Simulation summary

With DFT (r2SCAN), we obtain for Nb2Ni2Ru in P4/mbm, no. 127 a shear modulus of elasticity of 87.5 GPa, a Young's modulus E of 234 GPa, a Poisson's coefficient ν of 0.34, a density of 9.55 g cm⁻³, a bulk modulus of 237 GPa and a universal elastic anisotropy (A_U) of 0.10. With DFT (r2SCAN), we obtain for Nb3GaC2 in P63/mmc a shear modulus of elasticity of 139 GPa, a Young's modulus E of 345 GPa, a Poisson's coefficient ν of 0.24, a density of 7.73 g cm⁻³, a bulk modulus of 219 GPa and a universal elastic anisotropy (A_U) of 0.11. Calculations on Mg2RuSi2 in C2/m, no. 12 with DFT (r2SCAN) yield a shear modulus of elasticity of 47.3 GPa, a Young's modulus E of 123 GPa, a Poisson's coefficient ν of 0.30, a density of 4.07 g cm⁻³, a bulk modulus of 100 GPa and a universal elastic anisotropy (A_U) of 0.55. With r2SCAN+U+rVV10, we obtain for Sn2MoF8 in P-1 a shear modulus of elasticity of 13.9 GPa, a Young's modulus E of 34.7 GPa, a Poisson's coefficient ν of 0.25, a density of 4.84 g cm⁻³, a bulk modulus of 21.3 GPa and a universal elastic anisotropy (A_U) of 1.5. Calculations on Ba2PO3N in Pnma, no. 62 with DFT (r2SCAN) yield a shear modulus of elasticity of 40.6 GPa, a Young's modulus E of 104 GPa, a Poisson's coefficient ν of 0.28, a density of 5.44 g cm⁻³, a bulk modulus of 79.3 GPa and a universal elastic anisotropy (A_U) of 0.11. Calculations on Ba3Te2Se in P-3m1 with r2SCAN+rVV10 yield a shear modulus of elasticity of 20.0 GPa, a Young's modulus E of 50.4 GPa, a Poisson's coefficient ν of 0.26, a density of 5.08 g cm⁻³, a bulk modulus of 34.8 GPa and a universal elastic anisotropy (A_U) of 1.4. With DFT (r2SCAN), we obtain for PrGa2 in P6/mmm a shear modulus of elasticity of 61.2 GPa, a Young's modulus E of 145 GPa, a Poisson's coefficient ν of 0.18, a density of 6.77 g cm⁻³, a bulk modulus of 74.8 GPa and a universal elastic anisotropy (A_U) of 0.13. With DFT (r2SCAN), we obtain for SrMgPt2Ga in I-4m2, no. 119 a shear modulus of elasticity of 28.1 GPa, a Young's modulus E of 76.4 GPa, a Poisson's coefficient ν of 0.36, a density of 9.24 g cm⁻³, a bulk modulus of 89.1 GPa and a universal elastic anisotropy (A_U) of 0.15. Calculations on KCeCl5 in C2/c, no. 15 with r2SCAN+rVV10 yield a shear modulus of elasticity of 6.4 GPa, a Young's modulus E of 16.2 GPa, a Poisson's coefficient ν of 0.26, a density of 2.78 g cm⁻³, a bulk modulus of 5.9 GPa and a universal elastic anisotropy (A_U) of 5.6. Calculations on Fe2Ni5Al in I4/mmm, no. 139 with DFT (r2SCAN) yield a shear modulus of elasticity of 89.9 GPa, a Young's modulus E of 233 GPa, a Poisson's coefficient ν of 0.30, a density of 8.09 g cm⁻³, a bulk modulus of 193 GPa and a universal elastic anisotropy (A_U) of 1.2. Calculations on BaCuS2 in P4/nmm, no. 129 with DFT (r2SCAN) yield a shear modulus of elasticity of 23.2 GPa, a Young's modulus E of 61.6 GPa, a Poisson's coefficient ν of 0.33, a density of 4.85 g cm⁻³, a bulk modulus of 58.9 GPa and a universal elastic anisotropy (A_U) of 1.5. With r2SCAN+U, we obtain for Hg2Mn2SF6 in Fd-3m a shear modulus of elasticity of 24.3 GPa, a Young's modulus E of 66.9 GPa, a Poisson's coefficient ν of 0.38, a density of 6.54 g cm⁻³, a bulk modulus of 89.6 GPa and a universal elastic anisotropy (A_U) of 0.03. With r2SCAN+rVV10, we obtain for Ba4InSb4 in P4_2/nmc, no. 137 a shear modulus of elasticity of 13.7 GPa, a Young's modulus E of 36.1 GPa, a Poisson's coefficient ν of 0.32, a density of 5.20 g cm⁻³, a bulk modulus of 32.8 GPa and a universal elastic anisotropy (A_U) of 0.96. Calculations on Ti2Ni2GaSb in I-42d, no. 122 with DFT (r2SCAN) yield a shear modulus of elasticity of 82.2 GPa, a Young's modulus E of 207 GPa, a Poisson's coefficient ν of 0.26, a density of 6.97 g cm⁻³, a bulk modulus of 143 GPa and a universal elastic anisotropy (A_U) of 0.00. Calculations on Y2NiIr3 in R-3m, no. 166 with DFT (r2SCAN) yield a shear modulus of elasticity of 79.2 GPa, a Young's modulus E of 209 GPa, a Poisson's coefficient ν of 0.32, a density of 13.2 g cm⁻³, a bulk modulus of 192 GPa and a universal elastic anisotropy (A_U) of 0.27. With DFT (r2SCAN), we obtain for MgTi2O2(PO4)2 in P2_1/c, no. 14 a shear modulus of elasticity of 62.2 GPa, a Young's modulus E of 158 GPa, a Poisson's coefficient ν of 0.27, a density of 3.27 g cm⁻³, a bulk modulus of 107 GPa and a universal elastic anisotropy (A_U) of 0.48.